First-principles data

According to r²SCAN+rVV10, wurtzite AlN with 8.33% La on the cation sublattice ((0001) epitaxial film, +2% biaxial strain, alloy modeled by one Al<sub>44</sub>La<sub>4</sub>N<sub>48</sub> SQS) (remark: not checked against measurements) has a c-axis longitudinal acoustic velocity with piezoelectric stiffening of 9.46 km/s.
According to r²SCAN+rVV10, wurtzite AlN alloyed with Ca and Hf at 8.33% and 8.33% of the cation sites, respectively ((0001) epitaxial film, 0% biaxial strain, alloy modeled by one Al<sub>40</sub>Ca<sub>4</sub>Hf<sub>4</sub>N<sub>48</sub> SQS) (remark: not checked against measurements) has a c-axis longitudinal acoustic velocity with piezoelectric stiffening of 8.90 km/s.
At the DFT (r2SCAN) level, wurtzite AlN with 8.33% Lu on the cation sublattice ((0001) epitaxial film, 0% biaxial strain, alloy modeled by one Al<sub>44</sub>Lu<sub>4</sub>N<sub>48</sub> SQS) (remark: not checked against measurements) shows a c-axis longitudinal acoustic velocity with piezoelectric stiffening of 9.41 km/s.
At the DFT-LDA level, wurtzite ZnO with Mg on 16.7% of the cation sites ((0001) film at +1% biaxial strain, one quasi-random Zn40Mg8O48 cell) (remark: not checked against measurements) shows a c-axis longitudinal acoustic velocity with piezoelectric stiffening of 6.51 km/s.